Calculated properties

compound; system; functional; remark; result
hydroxylated α-cristobalite SiO2(101) (single silanols, 4.9 OH/nm²); "band of the O-H stretch of OH bonded to Hf (the 3rd highest in wavenumber of 3 such; one mode per cell) at the reacting site after the step O-HfCl(OH)2* + H2O → O-Hf(OH)3* + HCl (earlier: HfCl4 binds at O-H and loses Cl as HCl, then H2O replaces the grafted group's Cl with OH, releasing HCl (twice)), simulation cell of 1.6 nm²"; DFT (PBEsol); "not checked against measurements; the product may have lower forms"; out-of-plane IR intensity per cell 25 km/mol
a-In–Ga–Zn–O with cation ratio In:Ga:Zn = 1:1:4; "nearest metal to an H on metal at an O vacancy holding one H (charge -1; with two electrons trapped on metals)"; LAK ΔSCF on r2SCAN geometries; "not checked against measurements; a learned potential made the glass; most sites may ionize in a larger cell; some sites include a lasting rearrangement of the glass; most sites are probably less stable than at charge +1"; "Ga 2p ΔBE spread (1σ over the 5 selected sites that are Ga) 0.22 eV; Zn 2p ΔBE spread (1σ over the 16 selected sites that are Zn) 0.28 eV"